Simulation summary

Calculations on MgFe$_{4}$B$_{4}$ (P4$_{2}$/n, #86) with DFT-r2SCAN yield an electric field gradient (EFG) V$_{zz}$ at magnesium nuclei of 2.61 ×10²¹ V/m², an EFG asymmetry parameter η at the Mg site of 0.00, an absolute value of eQV_zz/h at the magnesium nucleus of 12.6 MHz, a highest Mg NQR frequency of 3.77 MHz, an electric field gradient (EFG) V$_{zz}$ at iron nuclei of 6.25 ×10²¹ V/m² and an EFG asymmetry parameter η at the Fe site of 0.57.

Calculations on V$_{3}$SIBr$_{6}$ (Cm, #8) with r2SCAN+U+rVV10 yield a depth of the other spin channel's band edge below the valence band maximum of 0.45 eV and an opposite-spin CBM relative to the overall CBM of 1.13 eV.

Calculations on InGaF4 (C2/c) with DFT-r2SCAN yield a cell volume per atom of 15.6 Å³/atom.

With DFT-r2SCAN, we obtain for Ti5SbP2 (I4/mcm) a ratio of absorption cross-section to particle volume for a small sphere suspended in water at wavelengths of 400 to 700 nm of 17 μm²/μm³ and a ratio of absorption cross-section to particle volume for a small sphere suspended in water at wavelengths of 700 to 1350 nm of 5.2 μm²/μm³.

Calculations on monoclinic Li$_{2}$V$_{2}$(PO$_{4}$)$_{3}$ with DFT-HSE06 yield a calculated minimum direct energy gap of 1.66 eV.

With r2SCAN+rVV10, we obtain for RbCeCdSe$_{3}$ (Cmcm, #63) an a-axis hole effective mass of 30 m_e.

Calculations on LaRhGa$_{2}$Si (Imm2, #44) with DFT-r2SCAN yield a ratio of absorption cross-section to particle volume for a small sphere suspended in water at wavelengths of 400 to 700 nm of 15 μm²/μm³ and a ratio of absorption cross-section to particle volume for a small sphere suspended in water at wavelengths of 700 to 1350 nm of 5.5 μm²/μm³.

With DFT-r2SCAN, we obtain for Nb$_{4}$AlC$_{2}$S (P$\bar{6}$m2, #187) a mean Bader atomic volume of niobium of 13.5 Å³, a mean Bader atomic volume of aluminum of 19.1 Å³, a mean Bader atomic volume of carbon of 11.3 Å³ and a mean Bader atomic volume of sulfur of 18.0 Å³.

With r2SCAN+rVV10, we obtain for Cs2LiInSb2 (Ibam) an occupied Sb 5s band center relative to the valence band maximum of -8.39 eV, a Sb 5p electron count per atom (filled states) of 4.2 and an occupied Sb 5p band center relative to the valence band maximum of -1.46 eV.

Calculations on Tb2Ni2In (Cmmm) with DFT-r2SCAN yield a K$_{0}$ of 84 GPa.

With DFT-r2SCAN, we obtain for MgRhPt$_{3}$ (Cmcm, #63) an interband part of Im ε(ω) at a photon energy of 3 eV of 15 and an interband part of Im ε(ω) at a photon energy of 5 eV of 4.6.

With DFT-r2SCAN, we obtain for Ba$_{3}$AgF$_{7}$ (Cmcm, #63) an Ag 4d electron count per atom (filled states) of 9.9, an occupied Ag 4d band center relative to the valence band maximum of -1.35 eV, a Ba 5p electron count per atom (filled states) of 5.9, an occupied Ba 5p band center relative to the valence band maximum of -10.97 eV, a F 2p electron count per atom (filled states) of 5.8 and an occupied F 2p band center relative to the valence band maximum of -3.37 eV.

Calculations on Nb$_{6}$GeSb (Pm$\bar{3}$, #200) with DFT-r2SCAN yield a lightness (L*) of 80, a CIE a* of 0.00, a CIE 1976 b* coordinate of 1 and a colour coordinate C* (CIELAB) of 1.

With DFT-r2SCAN, we obtain for zircon-type lutetium arsenate a conduction-band density-of-states effective mass of 0.43 m_e, a 300 K effective density of conduction-band states N$_{C}$ of 7.2e+18 cm⁻³, an energy distance from the lowest conduction band to the next of 2.05 eV, an effective hole mass of 3.3 m_e, a hole density-of-states effective mass of 11 m_e and an effective density of states at the valence band edge at room temperature of 9.8e+20 cm⁻³.

Calculations on Zr2NiN (Cmcm) with DFT-r2SCAN yield a ratio of absorption cross-section to particle volume for a small sphere suspended in water at wavelengths of 400 to 700 nm of 15 μm²/μm³ and a ratio of absorption cross-section to particle volume for a small sphere suspended in water at wavelengths of 700 to 1350 nm of 6.0 μm²/μm³.

With DFT-r2SCAN, we obtain for Zn2VIO7 (Pc) an electron effective mass of 2.70 m_e.

Calculations on CuAu$_{3}$Ga$_{2}$ (Pmmn, #59) with DFT-r2SCAN yield a resistivity–mean free path product along the worst axis of 12.6 ×10⁻¹⁶ Ω m².

With DFT-r2SCAN, we obtain for Li$_{2}$PbMg$_{3}$O$_{6}$ (C2/m, #12) a m$_{e}$* (11° from [101]) of 0.36 m_e, an electron effective mass along b of 0.47 m_e and a m$_{e}$* (12° from [10$\bar{1}$]) of 0.48 m_e.

With DFT-HSE06, we obtain for C13H16N4O7 (P-1) a calculated minimum direct energy gap of 4.32 eV and a calculated band gap including spin-orbit coupling of 4.28 eV.

Calculations on GdTc4Ge2 (Cmmm) with DFT-r2SCAN yield a formation energy of -0.43 eV atom⁻¹.

With r2SCAN+rVV10 shifted to the HSE06 gap, we obtain for C16H16BLiO20 (I-4) an ordinary refractive index at 589 nm of 1.52 and a refractive index along the c axis at 589 nm of 1.60.

Calculations on alpha-potassium octahydrotriborate with DFT-r2SCAN yield a rigidity modulus of 6.2 GPa, a Young's modulus of 15.9 GPa, a Poisson's coefficient ν of 0.28, a density of 1.12 g/cm^3, an inverse volume compressibility of 11.0 GPa and an elastic anisotropy (universal index) of 2.0.

Calculations on Sr$_{3}$Ca$_{2}$Mg$_{4}$ (P$\bar{3}$m1, #164) with DFT-r2SCAN yield a single-crystal elastic constant C11 of 39.1 GPa, a single-crystal elastic constant C12 of 14.7 GPa, a single-crystal elastic constant C13 of 8.4 GPa, a single-crystal elastic constant C33 of 43.4 GPa, a single-crystal elastic constant C44 of 8.2 GPa and a single-crystal elastic constant C14 of -6.2 GPa.

Calculations on RbLa$_{2}$AgS$_{4}$ (Cmcm, #63) with r2SCAN+rVV10 yield an electron mass parallel to the a-axis of 0.48 m_e, an electron effective mass along b of 1.1 m_e and a c-axis electron effective mass of 4.5 m_e.

With r2SCAN+rVV10, we obtain for Rb$_{2}$NaInCl$_{6}$ (Fm$\bar{3}$m, #225) a highest Cl NQR frequency of 10.7 MHz.

With DFT-r2SCAN, we obtain for NaBa$_{2}$IO$_{6}$ (Fm$\bar{3}$m, #225) a ΔE(VB1–VB2) of 0.00 eV.

With DFT-r2SCAN, we obtain for ThNi2Sn2 (P4/nmm) a ratio of absorption cross-section to particle volume for a small sphere suspended in water at wavelengths of 400 to 700 nm of 16 μm²/μm³ and a ratio of absorption cross-section to particle volume for a small sphere suspended in water at wavelengths of 700 to 1350 nm of 6.7 μm²/μm³.

Calculations on KLiSnSe$_{2}$ (C2/m, #12) with r2SCAN+rVV10 yield an occupied Se 4p band center relative to the valence band maximum of -1.92 eV.

With DFT-HSE06, we obtain for Tl$_{2}$Ba$_{3}$UO$_{9}$ (P$\bar{3}$m1, #164) a calculated band gap E$_{g}$ of 2.30 eV.

With r2SCAN+rVV10, we obtain for SrEuBr$_{4}$ (P2/m, #10) a cell volume per atom of 35.1 Å³/atom.

Calculations on CaSc(BO3)2 (R-3) with DFT-r2SCAN yield a ⟨μ$_{spin}$(O)⟩ including induced moments of 0.17 μB.

Calculations on MoMnSi (P-62m) with DFT-r2SCAN yield a formation energy of -0.38 eV atom⁻¹.